{"compound": "Ru(CO)4/SiH3N(CH3)2 process 2 Ru(CO)4 (gas) + 3 SiH3N(CH3)2 (gas) -> Ru2Si3 (solid) + 3 CH3NCH2 (gas) + 8 CO (gas) + 6 H2 (gas)", "method": "r²SCAN+rVV10//rev-vdW-DF2", "remark": "this method missed its lab check, putting depositions too far uphill", "electronic energy of reaction [eV]": 5.33, "reaction free energy ΔG(T = 200 °C, p_i = 1 bar for each gas) [eV]": -2.98, "reaction free energy ΔG(T = 300 °C, p_i = 1 bar for each gas) [eV]": -4.48, "reaction free energy ΔG(T = 400 °C, p_i = 1 bar for each gas) [eV]": -5.99}
{"compound": "surface reaction cyclo[CH(SiCl2)CHCHCHCH](ads) → cyclo[CH(SiCl)CHCHCHCH](ads) + Cl(ads) on ScSi(010) with Sc/Si termination (cell with c < a < b)", "method": "RPBE//rev-vdW-DF2", "remark": "the program warned about an electronic state; the saddle is mainly another motion than the bond's breaking; further bonds break past the saddle", "E_TS − E_IS, with the adsorbed reactant as initial state [eV]": 0.52}
{"compound": "Al3Sc (scandium trialuminide)", "space_group": "Pm-3m", "system": "vacancy-assisted ruthenium migration, replacing aluminum, with an aluminum-site vacancy as its partner", "method": "RPBE on r²SCAN geometries", "remark": "not checked against measurements", "E_b(solute–vacancy), with E_b > 0 for attraction [eV]": -0.02}
{"compound": "monoclinic hafnium oxide", "system": "interstitial nitrogen atom next to an interstitial hydrogen atom (N(i)–H(i)), spin state with total moment 0 μB for defect charge +2 and 1 μB for defect charge +1, metastable form of the defect at charge +2", "method": "HISS", "remark": "one charge is never the lowest (negative U); such values missed their lab check", "ΔE_rel at q = +2, initial geometry q = +1 [eV]": 2.89}
{"compound": "low quartz (silica)", "system": "vacant oxygen site next to a germanium-for-silicon substitution (Va(O)–Ge(Si)), charge +1, spin 1/2, about C1 symmetry, nucleus: O with 2 Si at 1.61 Å, 4.28 Å from the atom with the most spin", "method": "PBEsol on HSE06 geometries", "remark": "this charge is never the stable one", "a_iso(¹⁷O) [MHz]": -6.39, "anisotropic ¹⁷O hyperfine coupling constant b (A∥ = a + 2b) [MHz]": -0.84, "¹⁷O quadrupole coupling constant [MHz]": -5.13, "Voronoi atomic spin population ρ [electrons]": 0.005}
{"compound": "an adatom of O on free-standing monolayer MoS2 (2H) under 4% biaxial tension", "method": "hybrid DFT (HSE06)", "remark": "not checked against measurements", "formation enthalpy of the neutral defect with respect to O2(g) [eV]": -0.43}
{"compound": "InP", "space_group": "F-43m", "system": "in uniaxial strain normal to (110), lateral lattice held", "method": "DFT (r2SCAN)", "remark": "on a k-mesh that may miss the band edges", "calculated band gap at 15% tensile strain [eV]": 0.18, "calculated band gap at 18% tensile strain [eV]": 0.19, "calculated band gap at 21% tensile strain [eV]": 0.22, "calculated band gap at 24% tensile strain [eV]": 0.28, "calculated band gap at 27% tensile strain [eV]": 0.35, "calculated band gap at 30% tensile strain [eV]": 0.40}
{"compound": "V_O defect in the interface region of a-HfO2 on a-Al2O3", "system": "1.9 Å into the amorphous Al2O3 from interface 1, total charge 0, reaction: the O vacancy + H2 → 2 H on its cations", "method": "hybrid DFT (HSE06)", "remark": "one path at one site in one model; not checked against measurements", "initial-state energy relative to the isolated neutral site and gas-phase H2 [eV]": -0.05, "E_TS relative to neutral site + H2(g) [eV]": 0.86, "energy of the reaction-path end point relative to the neutral site and H2 at infinite separation [eV]": -1.18}
{"compound": "the gas-phase reaction MoCl5(SMe) → MoCl5 + SMe", "method": "a collision-limit estimate on r²SCAN-D4//PBE0-D3(BJ)", "remark": "not checked against measurements; the program warned about an electronic state", "common logarithm of an upper bound on the high-pressure-limit rate constant in s⁻¹ at 200 °C": 6.7, "common logarithm of an upper bound on the high-pressure-limit rate constant in s⁻¹ at 300 °C": 8.7, "common logarithm of an upper bound on the high-pressure-limit rate constant in s⁻¹ at 400 °C": 10.1}
{"compound": "MoN (molybdenum mononitride)", "space_group": "Pnma", "system": "vacancy-assisted cobalt migration, substituting for Mo, with an Mo vacancy partner, cell setting b < c < a", "method": "DFT (r2SCAN)", "Bader charge on Co in the most stable configuration [e]": 0.99, "magnetic moment of the cobalt atom in the minimum-energy configuration [μ_B]": 2.07, "defect-induced volume change upon relaxation, lowest-energy state [Å3]": -6.8, "shortest Co-N distance in the lowest-energy state [angstrom]": 2.13, "shortest Co-Mo distance in the lowest-energy state [angstrom]": 2.67}
{"compound": "m-ZrO2(010) with TiN(001) top and bottom electrodes and 5.5 additional O atoms per nm²", "system": "H on O's site (2.0 Å into the monoclinic ZrO2(010) from the electrode's outer plane; nearest its centre are H at 0.0 Å, O at 1.0 Å and O at 1.4 Å) in a stack", "method": "PBEsol on r²SCAN geometries", "remark": "atoms' shifts narrowly missed their lab check; one small model of the interface; includes a wider rearrangement of the stack; atoms move off their sites", "initial-state Zr 3d binding energy shift due to the defect, for a single atom 3.2 Å from the defect centre [eV]": 0.26, "initial-state O 1s binding energy shift due to the defect, for a single atom 3.3 Å from the defect centre [eV]": -0.17, "initial-state O 1s binding energy shift due to the defect, for a single atom 3.4 Å from the defect centre [eV]": 0.25, "initial-state O 1s binding energy shift due to the defect, for a single atom 3.5 Å from the defect centre [eV]": -0.04}
{"compound": "bilayer of α-In2Se3-type Ga2S3 (fourfold side down) in AbBcA AbBcA stacking", "system": "atomic planes listed from the bottom, A/B/C for anions and a/b/c for cations", "method": "HSE06-D3(BJ) on r²SCAN+rVV10 geometries", "remark": "not checked against measurements", "potential step (top vacuum minus bottom vacuum) [mV]": -3317.7}